## hexagonal Pt2LuB in P6222, No. 180, crystal structure from r2SCAN
r2SCAN with spin–orbit coupling + Boltzmann transport with a constant mean free path results
remark: not checked against measurements
transverse orbital magnetoresistance Δρ/ρ (averaged over three axes, with field times mean free path at 100 T nm): 2.9 %
transverse orbital magnetoresistance Δρ/ρ (averaged over three axes, with field times mean free path at 1000 T nm): 110 %
longitudinal orbital magnetoresistance Δρ/ρ (averaged over three axes, with field times mean free path at 100 T nm): 0.94 %
longitudinal orbital magnetoresistance Δρ/ρ (averaged over three axes, with field times mean free path at 1000 T nm): 18 %

## amorphous Si3N4 with 4.3×10¹⁴ cm⁻² NH2 and 4.3×10¹⁴ cm⁻² NH, reaction N-H* + Ru(EtCp)2 → N-Ru(EtCp)* + EtCpH (Ru(EtCp)2 = bis(ethylcyclopentadienyl)ruthenium) at a full inhibitor layer of HCOOH (bound by HCOOH + NH2* → CHO2* + NH3; 4.3 per nm²), less one molecule per cell,, 1.16 nm² supercell, gas pressure 10 Pa
transition-state theory on optB88-vdW//r2SCAN+rVV10 results
remark: not checked against measurements; an unconfirmed saddle; its edge-sharing tetrahedra may be unusually reactive; one patch of a glass that a learned potential made; the slab has a lower form; with estimated vibrations
log10 of the reverse rate constant in s⁻¹ (250 °C): 3.9
log10 of the reaction probability per collision (250 °C): -20.8

## HfSiO4 in I41/amd, N on O's site next to interstitial H, charge +1, spin 1/2, about C1 symmetry, nucleus: Si with 3 O at 1.60 to 1.61 Å and 1 N at 1.75 Å, 1.75 Å from the atom with the most spin
DD-PBE0 on HSE06 geometries results
remark: this charge is never the stable one; the isotropic part lacks core polarization
isotropic ²⁹Si hyperfine coupling a: 28.8 MHz
axial ²⁹Si hyperfine coupling b (A∥ = a + 2b): -0.32 MHz

## loss of one H atom from adsorbed CH3O to the Al/Sc-terminated Al3Sc(111) surface, leaving HCHO* and H*
harmonic transition-state theory on rev-vdW-DF2 results
remark: this method missed its lab check on barriers
log10 of the forward rate constant in s⁻¹ (200 °C): 0.6
log10 of the forward rate constant in s⁻¹ (300 °C): 2.7
log10 of the forward rate constant in s⁻¹ (400 °C): 4.1
log10 of the backward rate constant in s⁻¹ (300 °C, per site at unit coverages): 4.6

## Cl substituting for Si at the Σ9 (221)[1-10] symmetric tilt grain boundary in fluorite CoSi2, one solute atom per 1.27 nm²
RPBE results
remark: not checked against measurements
Rice-Wang change in the work of separation per solute atom (negative if embrittling) (solute at its most stable site on either fracture surface): -2.62 eV

## the reaction SiH2CH3* → CH3* + SiH2* on Ru(0001)
optB88-vdW//rev-vdW-DF2 results
remark: not checked against measurements; a bond is so stretched that an adsorbate may be little more than its pieces
reaction energy (each species adsorbed separately): 0.44 eV

## the reaction CH2NH* → CH2* + NH* on Ni/Si-terminated NiSi(111)
harmonic transition-state theory on r2SCAN+rVV10//rev-vdW-DF2 results
remark: the same calculation in rev-vdW-DF2 missed its lab check on barriers
log10 of the forward rate constant in s⁻¹ (200 °C): 2.6
log10 of the forward rate constant in s⁻¹ (300 °C): 4.6
log10 of the forward rate constant in s⁻¹ (400 °C): 6.0
log10 of the backward rate constant in s⁻¹ (300 °C, per site at unit coverages): 0.0
log10 of the reaction probability per collision from the gas (300 °C): 0.0

## Sr3In4Pb in Cmcm, r2SCAN structure, axes a < b < c
PBEsol + Boltzmann transport with a constant mean free path results
remark: not checked against measurements
transverse orbital magnetoresistance Δρ/ρ (averaged over three axes, with field times mean free path at 100 T nm): 4.1 %
transverse orbital magnetoresistance Δρ/ρ (averaged over three axes, with field times mean free path at 1000 T nm): 110 %
longitudinal orbital magnetoresistance Δρ/ρ (averaged over three axes, with field times mean free path at 100 T nm): 1.2 %
longitudinal orbital magnetoresistance Δρ/ρ (averaged over three axes, with field times mean free path at 1000 T nm): 12 %

## amorphous In-Ga-Zn-O (In:Ga:Zn = 1:1:2), Ga atom (bonded to 4 O at 1.83 to 1.90 Å) (the lower in coupling of 2 such), defect-free, melt-quenched sample 5
r2SCAN with semicore states results
remark: such values missed their lab check; a learned potential made the glass
quadrupole coupling C_Q of ⁷¹Ga: -15.0 MHz

## bare RuAl(110), surface Al atom (bonded to 6 Ru and 3 Al, and to F of the adsorbate; level with the adsorbate-free surface's top heavy atom; one of 3 alike) beside reacted SF4 (split into FS (on Ru), F (on Al) and 2 × F (on Al and Ru)), coverage 1.00 per nm²
r2SCAN on r2SCAN+rVV10 geometries results
remark: other products may be lower
Bader charge of Al (ground state): 2.12 e
Bader charge of Al (with the core hole, counting its charge): 1.04 e
range of the initial-state Al 2p3/2 shifts over the like atoms (highest less lowest): 0.33 eV

## amorphous Al2O3 with 7.2 OH per 100 Å² of surface, reaction C2F3O2* + H2 → CF3COOH + H* at a full inhibitor layer of CF3COOH (bound by CF3COOH + OH* → C2O2F3* + H2O; 3.6 per nm²), slab cell with a surface area of 1.11 nm²
HSE06-D3(BJ)//r2SCAN+rVV10 results
remark: r2SCAN+rVV10 missed its lab check on layers' densities and losses; one patch of a glass that a learned potential made; the slab has a lower form
activation barrier (from the adsorbed state): 1.97 eV
transition-state energy (relative to the separated reactants): 1.83 eV
reaction energy (from the separated reactants to the adsorbed products): 1.10 eV
reaction energy (from the separated reactants to the separated products): 1.92 eV
desorption energy of the gaseous product: 0.82 eV

## pristine (100) surface of TiN, reaction RuCp2 → C10H9Ru* + H* (by C-H scission, with the H going to the surface's N; RuCp2 = bis(cyclopentadienyl)ruthenium) at a full inhibitor layer of 3-hexyne (bound by hexyne → C6H9* + ½ H2; 2.8 per nm²), less one molecule per cell,, slab cell with a surface area of 1.78 nm²
optB88-vdW//r2SCAN+rVV10 results
remark: not checked against measurements
transition-state energy (relative to the separated reactants): 0.46 eV
activation barrier (from the adsorbed state): 1.50 eV
shift of the transition-state energy by the inhibitor (inhibited less uninhibited surface, each at its best site): 0.15 eV
reaction energy (from the separated reactants to the adsorbed products): 0.32 eV

## hexagonal La2O3 in P-3m1, C on La's site, in its lowest form at each charge
DD-r2SCAN results
remark: the same atoms are lower as another defect; not checked against measurements
relaxation volume (charge -3, Fermi level at the valence band top): 22.5 Å³
relaxation volume (charge -3, Fermi level at the conduction band bottom): 21.1 Å³

## the Σ59 (7-13)[11-2] symmetric tilt grain boundary in diamond-cubic Si
r²SCAN results
radius of the largest interstitial hole, to the nearest nucleus: 2.69 Å

## the gas-phase dissociative ionization e⁻ + EtOH → CH2OH⁺ + CH3 + 2 e⁻, parent molecule: ethanol
ωB97M-V//ωB97X-D3(BJ) results
thermochemical threshold energy at 0 K: 11.15 eV

## amorphous In-Ga-Zn-O (In:Ga:Zn = 2:1:1), O atom (bonded to 2 In, 1 Ga and 1 Zn at 1.85 to 2.65 Å), defect-free, melt-quenched sample 6
r²SCAN results
remark: such values missed their lab check; a learned potential made the glass
quadrupole coupling C_Q of ¹⁷O: 3.66 MHz
field-gradient asymmetry η: 0.38

## TS of the ligand exchange Al(CH3)2Cl(g) + SiCl4(g) → Al(CH3)Cl2(g) + SiCl3CH3(g), on the singlet potential energy surface
ωB97X-D3(BJ) results
Al-C distance (breaking bond): 2.03 Å
Al-C Mayer bond order (breaking bond): 0.68
Si-Cl distance (breaking bond): 2.16 Å
Si-Cl Mayer bond order (breaking bond): 0.85
Al-Cl distance (forming bond): 2.29 Å
Al-Cl Mayer bond order (forming bond): 0.57

## isolated neutral Zr–La atom pair, lowest electronic state found, relative to the separated-atom limit
scalar-relativistic Hartree-Fock results
remark: not checked against measurements
interaction energy (0.35 Å apart): 8578.8 eV
interaction energy (0.4 Å apart): 5897.1 eV
interaction energy (0.45 Å apart): 4239.9 eV
interaction energy (0.5 Å apart): 3146.4 eV
interaction energy (0.6 Å apart): 1804.7 eV
interaction energy (0.7 Å apart): 1051.4 eV

## O on N's site in a stack of monoclinic ZrO2(010) between TiN(001) electrodes with 5.5 more O per nm², electrode surface layer at interface 1, local coordination 5×Ti, areal concentration 9.2×10¹³ cm⁻²
GGA-PBEsol results
remark: one site in one model
Bader charge of the O atom: -1.30 e

## wz-CoO(0001) with 5.7 bridging OH nm⁻², as a model of the native oxide on cobalt, reaction H2 → H* + H*, 1.40 nm² supercell, gas pressure 10 Pa
transition-state theory on r2SCAN+rVV10 results
remark: this method missed its lab check on barriers; the product can fall back, so it assumes a further step that takes 1 s; with estimated vibrations
log10 of the net rate per site in s⁻¹, ignoring competing reactions (150 °C): -9.2
log10 of the net rate per site in s⁻¹, ignoring competing reactions (250 °C): -9.4
log10 of the net rate per site in s⁻¹, ignoring competing reactions (350 °C): -9.5
log10 of the net rate per site in s⁻¹, ignoring competing reactions (450 °C): -9.6

## gaseous B(CF3)2⁻, anion of: bis(trifluoromethyl)boron
ωB97M-V//ωB97X-D3(BJ) results
remark: a ground state's spin is unsure
ground-state spin multiplicity: 3

## F_O in amorphous In-Ga-Zn-O (In:Ga:Zn = 10:1:1), site: O, original coordination: 4 In (2.15, 2.15, 2.21, 2.21 Å)
HSE06 (relaxed in HSE06) results
remark: a learned potential made the glass; not checked against measurements; one site in one model
transition level below conduction band (+1/-1): -1.87 eV

## Al(CH3) adsorbed on Al/Ir-terminated IrAl(110), lateral cell area: 1.02 nm²
RPBE//rev-vdW-DF2 results
remark: not checked against measurements; at best metastable in rev-vdW-DF2; a forced packing, past saturation
mean formation energy per adsorbate (11.7 per nm², against Al(s), CH4(g) and H2(g)): 0.86 eV

## oxidation of the Ge–H bond in the SiGe cluster model Ge(SiH3)2(OH)–H by HO2⁻ in water, 3 more waters included explicitly, 1 mol dm⁻³ etchant, oxidation proceeds stepwise
r2SCAN-D4/SMD//B3LYP-D4 results
remark: this method missed its lab check; ωB97M-V's barriers for Ge and SiGe are far above those from measured etch rates
Gibbs energy barrier at 25 °C (largest rise from the reactants or any minimum reached first): 72.1 kJ/mol
log10 of the Eyring rate per bond in s⁻¹ (25 °C, 1 mol/L of etchant): 0.2

## hydroxylated m-HfO2(-111) with terminal and bridging OH coverages of 2.3 and 2.3 nm⁻², Hf atom (in HfI2; bonded to 2 I, and to 3 O of the surface) of the adsorbed product of the step O-H* + O-HfI3* → (O)2HfI2* + HI (earlier: HfI4 binds at O-H and loses I as HI), θ = 0.76 nm⁻²
r2SCAN ΔSCF on r2SCAN+rVV10 geometries results
remark: not checked against measurements; the product may have lower forms; less sure for a transition metal in a compound
core-level Hf 4f7/2 binding-energy shift (relative to Hf bonded to 4 I in gaseous HfI4): -2.22 eV
initial-state part of the Hf 4f7/2 shift (relative to Hf bonded to 4 I in gaseous HfI4): -1.77 eV
final-state (screening) part of the Hf 4f7/2 shift (relative to Hf bonded to 4 I in gaseous HfI4): -0.45 eV

## orthorhombic MoN in Pnma, No. 62, vacancy-assisted ruthenium migration, on the Mo site, paired with a V_Mo, axes b < c < a
r²SCAN results
Bader charge of Ru (at the transition state): 0.91 e
magnetic moment of Ru (at the transition state): 0.03 μB
relaxation volume (at the transition state): -1.9 Å³
shortest Ru-N distance (at the transition state): 2.15 Å
shortest Ru-Mo distance (at the transition state): 2.70 Å

## the gas-phase ligand exchange RhCl(CO)2 + SiH(CH3)3 → RhH(CO)2 + SiCl(CH3)3
PBE0-D3(BJ)//ωB97X-D3(BJ) results
remark: not checked against measurements
transition-state enthalpy at 298 K (relative to the separated reactants, singlet path, step 1 of 2): -95.3 kJ/mol

## Ir(111)-(2×2) with 0.25 ML of O in fcc sites, N atom (bonded to 2 C and Hf, and to Ir of the surface; one of 2 alike) of intact adsorbed Hf(NMe2)4, θ = 0.98 nm⁻²
r2SCAN on r2SCAN+rVV10 geometries results
Bader charge of N (ground state): -1.12 e
Bader charge of N (with the core hole, counting its charge): -1.14 e
adsorbate's gain of Bader electrons with the core hole (which overstates the charge transfer): 0.63

## 2H-WSe2, point defect Sn_W
r2SCAN+rVV10 with HSE06 band edges results
remark: such peaks were too low in GaN
emission peak if radiative (electron capture at charge 0): 0.87 eV

## (Sr, Sn)-codoped w-GaN with Sr on 25% and Sn on 25% of cation sites, zero stress, one Ga24Sr12Sn12N48 special quasirandom structure (SQS)
HSE results
remark: not checked against measurements
electromechanical coupling kt²: 4.2 %

## isolated neutral S–Se atom pair, collision: head-on, energy: CM frame, electronic state: lowest found
scalar-relativistic MP2 results
remark: not checked against measurements
distance of closest approach (at 1 eV): 1.605 Å
distance of closest approach (at 3 eV): 1.550 Å
distance of closest approach (at 10 eV): 1.429 Å
distance of closest approach (at 30 eV): 1.250 Å
distance of closest approach (at 100 eV): 0.990 Å
distance of closest approach (at 300 eV): 0.734 Å

## amorphous GeS2, reaction Ge-S + HF → Ge-F + H-S of one molecule with one Ge-S bond, at one 2.27 Å bond picked as typical, with the attacked Ge bonded to 4 S, and the leaving S to 2 Ge at an angle of 82° to the bond
rev-vdW-DF2 on r2SCAN+rVV10 geometries results
remark: barely checked against measurements; a learned potential made the glass; probably about 0.2 eV too low, to judge by coupled cluster on molecules
transition-state energy (relative to the free gas and the empty glass): 0.84 eV
activation barrier (from the molecule's lowest state beside the bond): 1.06 eV